First-principles data

Q: What does r2SCANh give for SrZnTeO5 [C2/c]?
A: The ΔE_f is -1.91 eV per atom.

Q: What does r²SCAN give for MnIr3 [R-3m]?
A: The ΔE_f is -0.17 eV per atom.

Q: What does r2SCAN+rVV10 give for CuSe [P2_1/c]?
A: The magnetization M is 0.00 μB/atom.

Task: estimate the r²SCAN result for Ni4Sn7As6 [R-3].
Answer: magnetization M 0.00 μB/atom

Q: What does r²SCAN give for LaPt5Al2 [I4/mmm]?
A: The magnetization M is 0.00 μB/atom.

Task: estimate the r²SCAN result for Ti3OsIr [C2/m].
Answer: magnetization M 0.00 μB/atom

Task: estimate the r²SCAN result for YCoGe [P4/nmm].
Answer: energy gain ΔE of the spin-spiral (SS) state vs. the lowest collinear state 0.0 meV per magnetic atom, spin rotation per unit length along the spiral propagation direction 0 ° per nm and angular deviation δθ from collinearity for the nearest twisted spin pair in the magnetic spiral 0.00 deg

Q: What does r²SCAN give for VFe2Ni9 [P-3m1]?
A: The ρ is 8.80 g cm⁻³, the E_hull (compound itself excluded from the hull) is 36 meV atom⁻¹, the E_coh per atom is 4.78 eV per atom and the density of states at the Fermi energy is 0.52 per eV per atom.

Task: estimate the r2SCAN+U result for CrWO4 [I41md].
Answer: highest magnetic moment on any atom 2.47 μ_B, volume magnetization μ_0M 0.73 T and energy advantage of parallel spin alignment over the best alternative arrangement 15 meV per magnetic atom

Task: estimate the r²SCAN result for Ti2RhCu2Ge2Si2 [P4/nmm].
Answer: ΔE_f -0.47 eV per atom

Task: estimate the r²SCAN result for Zn3In2N4 [R3m].
Answer: V/N 14.2 Å³ per atom

Task: estimate the r2SCAN+rVV10 result for Bi2Mn2O3S2 [I-4m2].
Answer: ρ 7.28 g cm⁻³ and E_coh per atom 4.25 eV per atom

Q: What does PBEsol+DMFT at 600 K with a fixed double counting give for TcFe2P [I-4] (double counting: fixed, bands: pbesol, kelvin: 600)?
A: The proportion of states on the magnetic ions at the poorer edge of the DMFT band gap, defined as 0 if the gap is absent or set by a broad band is 0.00 %.

Q: What does r²SCAN give for ScV2Ge [P4/mmm]?
A: The ρ is 5.34 g cm⁻³, the E_hull (compound itself excluded from the hull) is 52 meV atom⁻¹, the E_coh per atom is 4.79 eV per atom and the density of states at the Fermi energy is 0.57 per eV per atom.

Q: What does r2SCAN+D4 give for the SbAs(1 0 0) surface [C2/m]?
A: The work function Φ is 4.18 eV.

Q: What does r2SCAN+rVV10 give for Co3Mn4SiO13(OH)3 [P1]?
A: The V/N is 7.9 Å³ per atom.